compound  space group  functional  remark  formation energy [eV/atom]
trigonal Fe2Sn intermetallic  No. 164  PET-OMat-S (machine-learned potential)  -  0.16
tetragonal Ba2In2P2O  No. 139  PBEsol  -  -0.89
orthorhombic Ba3SrGe2O8  No. 38  LAK  doubtful: it includes the strain energy of another functional's geometry  -2.60
trigonal SbAl3N2P2  No. 156  MS-B86bl  doubtful: it includes the strain energy of another functional's geometry  -0.35
monoclinic SrGe5Te6  No. 12  HSE06  -  -0.29
trigonal hafnium cobalt nickel silicide (Hf3Co2NiSi3)  No. 156  PBEsol  -  -0.51
MnCoB2  Pmc21  mBEEF  doubtful: it includes the strain energy of another functional's geometry  -0.27
CdRhSi2  P4/nmm  r2SCAN  -  -0.23
rhombohedral hafnium indium sulfide (HfInS2)  No. 166  LDA  doubtful: it includes the strain energy of another functional's geometry  -1.23
VWAl  P3m1  MACE-MPA-0 (machine-learned potential)  -  -0.11
rhombohedral lead tin mercury selenide (PbSnHg2Se4)  No. 160  PET-OMat-S (machine-learned potential)  -  -0.27
Mg3OSe2  Immm  SevenNet-l3i5 (machine-learned potential)  -  -1.48
trigonal Ti2Si2MoC5  No. 156  r2SCAN  -  -0.06
monoclinic cesium telluride (Cs2Te5)  No. 12  PBEsol  -  -0.55
rhombohedral copper molybdenum chloride (Cu2MoCl6)  No. 148  r²SCAN+rVV10  -  -0.94
monoclinic indium gallium aluminum nitride (In3GaAl2N6)  No. 8  PET-MAD-S 1.6 (machine-learned potential)  -  -0.66